Computed values

crystal  case  theory  remark  result
SiF3CH3(ads) on Mo(110)  -  r2SCAN+rVV10//rev-vdW-DF2  the same calculation in rev-vdW-DF2 missed its lab check  adsorption energy, with more negative values meaning stronger binding -0.46 eV; formation energy relative to CH4(g), SiH4(g), HF(g) and H2(g) -4.57 eV
dicobalt hexacarbonyl tert-butylacetylene adsorbed on 4H-SiC(0001), with one OH on each top Si atom  molecularly adsorbed at 0.56 per nm²  RPBE-D3//r2SCAN+rVV10  not checked against measurements; an idealized termination  E_ad (negative values indicate attraction to the surface) -0.77 eV
AsH3/NiSi(010) adsorption system, bare substrate, Pnma axes with b < a and b < c  molecularly adsorbed at 0.89 per nm²  vdW-DF2  not checked against measurements; the thin slab distorts; the surface is metastable, as it has a lower form; at best metastable, as a reacted form is lower in r2SCAN+rVV10  E_ad (negative values indicate attraction to the surface) -0.36 eV
AlCl3 on hydroxylated wz-ZnO(0001) with 5.6 nm⁻² bridging OH  molecularly adsorbed at 0.92 per nm²  HSE06-D3//r2SCAN+rVV10  not checked against measurements; partly dissociated, with a bond stretched by over 18%; the slab has an unscreened polarization field; counts from the monomer, though the vapour can be largely dimers; at best metastable, as a reacted form is lower in r2SCAN+rVV10; a bond of the surface opens  E_ad (negative values indicate attraction to the surface) -4.16 eV
Ru(Me-amd)2(CO)2 adsorbed on Ru(0001)  Me-amd: N,N'-dimethylacetamidinate  r2SCAN+rVV10//rev-vdW-DF2  the same calculation in rev-vdW-DF2 missed its lab check  adsorption energy, with more negative values meaning stronger binding -4.30 eV; ΔE_f (vs. Ru(s), CH4(g), NH3(g), H2O(g), H2(g)) 10.62 eV
WCl5 on an initially clean TiO2(101) surface, anatase polymorph  molecularly adsorbed at 0.86 per nm²  rev-vdW-DF2//r2SCAN+rVV10  not checked against measurements  E_ad (negative values indicate attraction to the surface) -1.80 eV
W(CO)6 precursor or reactant on an unpassivated α-Al2O3(0001) surface  molecularly adsorbed at 0.73 per nm²  RPBE-D3//r2SCAN+rVV10  not checked against measurements  E_ad (negative values indicate attraction to the surface) -0.85 eV
bare m-ZrO2(-111) with adsorbed TiCl4  molecularly adsorbed at 0.75 per nm²  RPBE-D3//r2SCAN+rVV10  not checked against measurements  E_ad (negative values indicate attraction to the surface) -2.27 eV
WCl5 on free-standing single-layer h-BN  molecularly adsorbed at 0.74 per nm²  RPBE-D3//r2SCAN+rVV10  not checked against measurements  E_ad (negative values indicate attraction to the surface) -0.43 eV
CH3CHCH2 on the mixed aluminum/scandium-terminated Al3Sc (111) surface  -  r2SCAN+rVV10//rev-vdW-DF2  the same calculation in rev-vdW-DF2 missed its lab check  adsorption energy, with more negative values meaning stronger binding -1.00 eV; ΔE_form (ref. CH4(g) and H2(g)) 2.17 eV
MoOBr4 adsorbed on Si-terminated hexagonal MoSi2(10-11)  -  rev-vdW-DF2  this method missed its lab check; the surface itself rearranges  adsorption energy, with more negative values meaning stronger binding -3.46 eV; E_f (vs. Mo(s), HBr(g), H2O(g), H2(g)) -4.50 eV
BuNH2 adsorbed on dried amorphous SiO2, with strained, exposed Si and 1.4 free OH per nm²  molecularly adsorbed at 0.69 per nm²  r2SCAN+rVV10  this method missed its lab check; one small patch, and a learned potential made the glass; the surface is metastable, as it has a lower form  E_ad (negative values indicate attraction to the surface) -2.12 eV
SiH2Cl2 adsorbed on Si(111) with monolayer CH3 termination of the top Si atoms  molecularly adsorbed at 0.87 per nm²  HSE06-D3//r2SCAN+rVV10  not checked against measurements  E_ad (negative values indicate attraction to the surface) -0.31 eV
GaEt3 adsorbed on amorphous InGaZnO4 with 6.9 OH per nm²  molecularly adsorbed at 0.86 per nm²  HSE06-D3//r2SCAN+rVV10  not checked against measurements; one small patch, and a learned potential made the glass; the surface is metastable, as it has a lower form  E_ad (negative values indicate attraction to the surface) -1.56 eV
O2 on the Al-terminated (100) surface of RuAl precovered with 16.7 O/nm²  1.07 nm² surface supercell  optB88-vdW//rev-vdW-DF2  the same calculation in rev-vdW-DF2 missed its lab check on clean surfaces; the surface itself rearranges; the layer rearranges into a lower form than its reference; it may split as it lands; the layer has a lower arrangement that the search missed  adsorption energy, with more negative values meaning stronger binding -2.87 eV; change in adsorption energy relative to the clean surface (positive = weaker binding) 0.74 eV
Mo(CO)6 adsorbed on β-Si3N4(0001) carrying 6.0 F atoms and 6.0 NH groups per square nanometre  molecularly adsorbed at 0.67 per nm²  r2SCAN+rVV10  not checked against measurements  E_ad (negative values indicate attraction to the surface) -0.54 eV
Zn(C2H5)2(ads) on Ir(111)  -  rev-vdW-DF2  this method missed its lab check; some starts fell apart, so it may be short-lived  adsorption energy, with more negative values meaning stronger binding -1.87 eV; formation energy E_f with respect to solid zinc and gaseous CH4 and H2 1.87 eV
EtCOOH adsorbed on fluorinated monoclinic HfO2(-111), with 18.3 F per nm²  coverage 0.76 per nm², intact  HSE06-D3//r2SCAN+rVV10  not checked against measurements; the surface is metastable, as it has a lower form; a bond of the surface opens  E_ad (negative values indicate attraction to the surface) -1.54 eV
HNMe2 adsorbed on bare InP(110)  molecularly adsorbed at 0.68 per nm²  ωB97M-V//r2SCAN+rVV10  the same calculation in r2SCAN+rVV10 missed its lab check  E_ad (negative values indicate attraction to the surface) -1.50 eV
cyclic adsorbate cyclo[CH2CH2CH2CH2CH2CH2] on a Cu(111) slab  -  rev-vdW-DF2  this method missed its lab check  adsorption energy, with more negative values meaning stronger binding -0.50 eV; ΔE_form (ref. CH4(g) and H2(g)) 3.32 eV
TiCl4/diamond(100)-2×1 (bare, symmetric dimers)  molecularly adsorbed at 0.99 per nm²  RPA@PBEsol//r2SCAN+rVV10  not checked against measurements; partly dissociated, with a bond stretched by over 18%  E_ad (negative values indicate attraction to the surface) -1.52 eV
SiBr2 surface species on a Mo3Si(110) slab with silicon termination  -  optB88-vdW//rev-vdW-DF2  the same calculation in rev-vdW-DF2 missed its lab check; some starts fell apart, so it may be short-lived  adsorption energy, with more negative values meaning stronger binding -2.47 eV; formation energy w.r.t. HBr(g) + SiH4(g) + H2(g) -2.74 eV
Al(CH3CH(CH3)O)(N(CH3)2)2 adsorbed on Al-terminated γ-TiAl(110)  -  r2SCAN+rVV10//rev-vdW-DF2  the same calculation in rev-vdW-DF2 missed its lab check; the slab's lower magnetic state isn't used  adsorption energy, with more negative values meaning stronger binding -3.36 eV; ΔE_f (vs. Al(s), CH4(g), H2O(g), NH3(g), H2(g)) 2.07 eV
Co(tmeda)Cl2 adsorbed on Co(0001)  tmeda: tetramethylethylenediamine  rev-vdW-DF2  this method missed its lab check; a bond is so stretched that an adsorbate may be little more than its pieces; some starts fell apart, so it may be short-lived  adsorption energy, with more negative values meaning stronger binding -3.11 eV; ΔE_f (vs. Co(s), CH4(g), NH3(g), HCl(g), H2(g)) 2.04 eV
AsH3 adsorbed on bare TiN(100)  coverage 0.86 per nm², intact  vdW-DF2  the same calculation in r2SCAN+rVV10 missed its lab check; the program warned about an electronic state  E_ad (negative values indicate attraction to the surface) -0.37 eV
CH3(ads) on Pt(111)  -  optB88-vdW//rev-vdW-DF2  the same calculation in rev-vdW-DF2 missed its lab check  adsorption energy, with more negative values meaning stronger binding -2.25 eV; ΔE_form (ref. CH4(g) and H2(g)) 0.16 eV
tricarbonyl(2,3-dimethylbutadiene)ruthenium adsorbed on bare W(110)  molecularly adsorbed at 0.88 per nm²  r2SCAN+rVV10 in VASP  this method missed its lab check; at best metastable, as a reacted form is lower in r2SCAN+rVV10  E_ad (negative values indicate attraction to the surface) -5.78 eV
hexafluorobutadiene adsorbed on bare β-Ga2O3(010)  molecularly adsorbed at 0.73 per nm²  rev-vdW-DF2//r2SCAN+rVV10  not checked against measurements; the surface is metastable, as it has a lower form; at best metastable, as a reacted form is lower in r2SCAN+rVV10; a bond of the surface opens  E_ad (negative values indicate attraction to the surface) -2.35 eV
Cr(CO)6 on a distorted clean cubic TaN(100) surface  molecularly adsorbed at 0.65 per nm²  r2SCAN+rVV10  this method missed its lab check; the thin slab distorts; the surface is metastable, as it has a lower form; at best metastable, as a reacted form is lower in r2SCAN+rVV10  E_ad (negative values indicate attraction to the surface) -2.91 eV
CH3 adsorbed on Al-terminated θ-CuAl2(001) precovered with 8.2 CH3 per nm²  1.46 nm² cell  RPBE//rev-vdW-DF2  the same calculation in rev-vdW-DF2 missed its lab check on clean surfaces; the surface itself rearranges; the layer rearranges into a higher form than its reference, and a lower one may exist  adsorption energy, with more negative values meaning stronger binding -0.41 eV; change in adsorption energy relative to the clean surface (positive = weaker binding) 1.54 eV
CF4 on clean Ge(100)-p(2×2) with buckled dimers  molecularly adsorbed at 0.78 per nm²  r2SCAN+rVV10  this method missed its lab check  E_ad (negative values indicate attraction to the surface) -0.22 eV
SF4 adsorbed on a free monolayer of MoS2  coverage 0.72 per nm², intact  ωB97M-V//r2SCAN+rVV10  not checked against measurements  E_ad (negative values indicate attraction to the surface) -0.28 eV